Q: What does B3LYP-D4/C-PCM with no outer waters give for aqueous [Zn(NH3)(H2O)5]²⁺ (octahedral, singlet)?
A: The bond length d(Zn–N_ammonia) is 2.079 Å, the shortest zinc–water bond length is 2.152 Å and the Zn–H2O bond length (max) is 2.170 Å.

Q: What does r²SCAN+rVV10 give for a substrate-free HfO2 film with a thickness of 3 cation layers, cut parallel to the (111) plane of the polar Pca21 crystal (polar axis c, with 4 H2O taken up on each face and 1 × (H⁺ taken off on the positive face and H⁺ added on the negative face) per 45 Å² cell) (remark: not checked against measurements)?
A: The mean nearest-neighbor cation–anion distance in cation layer 1 from the polarization's positive face is 2.137 Å, the mean nearest-neighbor cation–anion distance in cation layer 2 from the polarization's positive face is 2.129 Å and the mean nearest-neighbor cation–anion distance in cation layer 3 from the polarization's positive face is 2.130 Å.

Q: What does LAK on r²SCAN geometries give for an O atom (bonded to 3 In; 3.74 Å from the defect) at an O vacancy holding one H (charge -1; as H on metal; the missing O was bonded to 2 In and 1 Ga; nearest metals Zn at 1.5 Å, In at 1.9 Å, Zn at 2.1 Å, Zn at 2.6 Å and Ga at 3.0 Å) in amorphous InGaZnO4 (cooled at 270 K/ps) (remark: such values missed their lab check; a learned potential made the glass; metals trap two of the electrons, and in HSE06 such forms are almost never as stable as charge +1; includes a lasting rearrangement of the glass)?
A: The ¹⁷O C_Q is 4.58 MHz.

Q: What does r²SCAN with spin–orbit coupling + Boltzmann transport with a constant mean free path give for Zr3Al (Pm-3m, no. 221) (r2SCAN structure) (remark: not checked against measurements)?
A: The Δρ⊥/ρ0 (orbital, averaged over three axes, Bλ = 100 T·nm) is 1.5 %, the Δρ⊥/ρ0 (orbital, averaged over three axes, Bλ = 1000 T·nm) is 33 %, the orbital Δρ/ρ (B ∥ I, three-axis average, Bℓ = 100 T nm) is 0.82 % and the orbital Δρ/ρ (B ∥ I, three-axis average, Bℓ = 1000 T nm) is 10 %.